We ran r2SCAN+rVV10 on Dion–Jacobson CsBa₂Ta₃O₁₀ and found that its shear modulus G is 58 GPa and its Young modulus is 146 GPa.
When Cm₃TaO₇ in Ama2 is calculated with r2SCAN, the shear modulus G is 74 GPa and the Young modulus is 187 GPa.
We ran r2SCAN+rVV10 on SnV₂I₆ in R3m and found that its shear modulus G is 10 GPa and its Young modulus is 26 GPa.
When LuSc(BO₃)₂ in R-3 is calculated with r2SCAN, the shear modulus G is 77 GPa and the Young modulus is 201 GPa.
We ran r2SCAN on CsSc₉Ir₈Pt₄Al₅Te₂ in P3m1 and found that its shear modulus G is 49 GPa and its Young modulus is 125 GPa.
We ran r2SCAN on Ti₄Sn₂O₉ in P321 and found that its shear modulus G is 30 GPa and its Young modulus is 69 GPa.
We ran r2SCAN on Hf2ZrO6 in P42/mnm and found that its shear modulus G is 105 GPa and its Young modulus is 273 GPa.
We ran r2SCAN+rVV10 on HgAl2GeAs4 in I-42m and found that its shear modulus G is 38 GPa and its Young modulus is 97 GPa.
We ran r2SCAN on Li4Hg2Al2SiS9 in C2 and found that its shear modulus G is 20 GPa and its Young modulus is 52 GPa.
When VB₂O₄ in C2/c is calculated with r2SCAN+U, the shear modulus G is 132 GPa and the Young modulus is 325 GPa.
We ran r2SCAN+rVV10 on InCl in Pm-3m and found that its shear modulus G is 9 GPa and its Young modulus is 24 GPa.
When Cs₂Mg₅B₄N₈ in C2/c is calculated with r2SCAN, the shear modulus G is 18 GPa and the Young modulus is 48 GPa.
When Cu8Sn in I4/mmm is calculated with r2SCAN, the shear modulus G is 43 GPa and the Young modulus is 117 GPa.
When SnV2Br6 in P2/m is calculated with r2SCAN, the shear modulus G is 5 GPa and the Young modulus is 13 GPa.
We ran r2SCAN on Nb₆AsSeS₆ in P-6 and found that its shear modulus G is 51 GPa and its Young modulus is 128 GPa.
We ran r2SCAN+U on YNi₃Ga₉ in R32 and found that its shear modulus G is 68 GPa and its Young modulus is 170 GPa.
We ran r2SCAN on Ho2Ge2O7 in C2/m and found that its shear modulus G is 52 GPa and its Young modulus is 139 GPa.
When V₄O₉ in C2/m is calculated with r2SCAN+U+rVV10, the shear modulus G is 37 GPa and the Young modulus is 94 GPa.
We ran PBEsol on LuZrCo2Si2 in P21/m and found that its shear modulus G is 84 GPa and its Young modulus is 214 GPa.
We ran r2SCAN+U on YFeSb₂O₆ in P-31c and found that its shear modulus G is 18 GPa and its Young modulus is 45 GPa.
We ran r2SCAN on La₂MgO₄ in Cmce and found that its shear modulus G is 78 GPa and its Young modulus is 195 GPa.
When LiNi₈Ga₃O₁₆ in C2 is calculated with r2SCAN, the shear modulus G is 65 GPa and the Young modulus is 176 GPa.
We ran r2SCAN on Mn₂RuAg in P4/mmm and found that its shear modulus G is 63 GPa and its Young modulus is 162 GPa.
When Ta₄Si₃O₁₆ in I-43m is calculated with r2SCAN, the shear modulus G is 60 GPa and the Young modulus is 160 GPa.
We ran r2SCAN+rVV10 on Pt₂CuAg in R-3m and found that its shear modulus G is 72 GPa and its Young modulus is 194 GPa.
When Hf₃TaMo₄C₈ in P6₃/mmc is calculated with r2SCAN, the shear modulus G is 202 GPa and the Young modulus is 499 GPa.
When V₂CP₂ in P6₃/mmc is calculated with PBEsol, the shear modulus G is 105 GPa and the Young modulus is 267 GPa.
We ran r2SCAN on Ti₇V₂B₆C₅ in Cmmm and found that its shear modulus G is 210 GPa and its Young modulus is 496 GPa.
When Sr₃(BO₃)₂ in R-3c is calculated with r2SCAN, the shear modulus G is 21 GPa and the Young modulus is 57 GPa.
When NaPtIn₂ in Fm-3m is calculated with r2SCAN+rVV10, the shear modulus G is 30.1 GPa and the Young modulus is 81 GPa.
We ran r2SCAN on Eu₂Pt₂O₇ pyrochlore and found that its shear modulus G is 89 GPa and its Young modulus is 232 GPa.
When SrLaV₂O₆ in Fm-3m is calculated with r2SCAN, the shear modulus G is 103 GPa and the Young modulus is 264 GPa.